Simulation summary

amorphous oxide with a metal composition of In:Ga:Zn = 10:1:1, O atom (bonded to 3 In and 1 Ga at 1.87 to 2.43 Å), melt-quench model no. 2, without defects / HSE06 on r2SCAN geometries (remark: such values missed their lab check; a learned potential made the glass) / C_Q(¹⁷O): 4.31 MHz
m-ZrO2, Ge_Zr-V_O pair, ground-state structure at each charge state q / r²SCAN (remark: its two charges lie on unlike sites or axes; not checked against measurements) / E(+2/0) - E_VBM: 2.33 eV / ∂(ε(+2/0) − E_VBM)/∂P: 20 meV/GPa / d[EC − ε(+2/0)]/dP: -19 meV/GPa
hexagonal Ti2AlC (P63/mmc), oxygen diffusing interstitially, at the highest saddle for diffusion in three dimensions, O next to 1 Al and 3 Ti, host C displaced off the lattice sites / r²SCAN (remark: rough, from a coarse k-mesh) / defect relaxation volume: 8.2 Å^3
gas-phase electron-impact dissociative ionization e + SiH2ClBr → SiHClBr⁺ + H + 2e / ωB97M-V//ωB97X-D3(BJ) (remark: not checked against measurements) / thermochemical reaction threshold ΔE(0 K): 11.47 eV
a-InGaO (In:Ga = 3:1), O atom (bonded to 2 In and 1 Ga; 3.35 Å from the defect) at interstitial H (charge -1; as a hydroxyl; nearest metals Ga at 2.4 Å, Ga at 2.5 Å, In at 2.7 Å, Ga at 2.8 Å and In at 3.0 Å) / HSE06 on r2SCAN geometries (remark: such values missed their lab check; a learned potential made the glass; it may ionize in a larger cell; metals trap two of the electrons, and in HSE06 such forms are almost never as stable as charge +1; includes a lasting rearrangement of the glass; the sign means little, as η is near 1) / C_Q(¹⁷O): 4.63 MHz
amorphous oxide with a metal composition of In:Ga:Zn = 1:1:4, O atom (bonded to 1 In, 1 Ga and 2 Zn; to 1 In, 1 Ga and 1 Zn without the defect; 2.76 Å from the defect) at interstitial H (charge -1; as H on metal; nearest metals Zn at 1.7 Å, In at 2.0 Å, Zn at 2.4 Å, Zn at 3.1 Å and Ga at 3.3 Å) / HSE06 on r2SCAN geometries (remark: such values missed their lab check; a learned potential made the glass; usually not the lowest form at this charge) / C_Q(¹⁷O): 4.31 MHz
monoclinic HfO2 (P21/c), Ti_i defect, μ_tot(q = +2) = 0 μB, μ_tot(q = +1) = 1 μB / r²SCAN (remark: the spin is unsure; a lower electronic state was found; from an extrapolated curve; such barriers missed their lab check, and real ones can be far lower) / Eb,n (classical, CC diagram, q = +2 before capture): 0.08 eV
O vacancy with 2 H added, near the interface between amorphous SiO2 and the amorphous InGaZnO4 beneath it (model 2), z = 0.5 Å into amorphous SiO2, with z = 0 at interface 2 / HISS (remark: one site in one model; the passivant doesn't stay bonded at the defect; includes a wider rearrangement of the stack; the same calculation in HSE06 missed its lab check) / Et − Ev (+4/+2), a-InGaZnO4: 2.14 eV
monoclinic WO3 (P21/c), C_O defect, Wyckoff site 4e with 2 W neighbors at an average distance of 1.97 Å, under the growth conditions most favorable to the defect, Δμ_C = 0 eV and Δμ_O = -2.3 eV relative to the elemental phases / r2SCAN with HSE06 band edges (remark: not converged with the cell's size; a lower state may be missing; not checked against measurements) / formation energy at the VBM for charge state +5: -11.19 eV
bare RuAl(110), S atom (bonded to C, and to Ru and Al of the surface) of intact adsorbed COS, coverage 1.00 per nm² / r2SCAN ΔSCF on r2SCAN+rVV10 geometries (remark: its lab check passed, but had no case like this; at best metastable, as a reacted form is lower) / S 2p3/2 core-level binding energy relative to EF (calibrated against one experimental peak): 161.67 eV
outward migration of nitrogen at the aluminum-terminated θ-CuAl2(001) surface, N coverage 5.5 nm⁻² (4 per cell), least strongly bound atom, lowest-energy site at depth 2.15–4.3 Å → lowest-energy subsurface site at depth ≤ 2.15 Å, others stay on the surface / r2SCAN+rVV10 + harmonic transition-state theory on rescaled rev-vdW-DF2 geometries and vibrations (remark: not checked against measurements) / base-10 logarithm of the rate constant in s⁻¹ at 200 °C: 0.9 / base-10 logarithm of the rate constant in s⁻¹ at 300 °C: 3.0 / base-10 logarithm of the rate constant in s⁻¹ at 400 °C: 4.5
crystalline InGaZnO4 (R3m) at a substitutional Sb doping level of 3.1×10²¹/cm³ (Ga-site fraction 25%), host crystal with unmixed Ga and Zn layers at its undoped r2SCAN lattice constants, regularly spaced neutral dopants, without spin-orbit effects / r²SCAN (remark: not checked against measurements; the conduction band edge is ill-defined) / E(lowest split CBM level, doped) − E_CBM(undoped): -1.201 eV / Bloch spectral weight of the lowest-lying level of the split CB edge: 65 % / ΔEC on doping, 2nd-lowest sublevel of the split edge: 1.262 eV / spectral weight of the second-lowest CBM-derived level: 32 %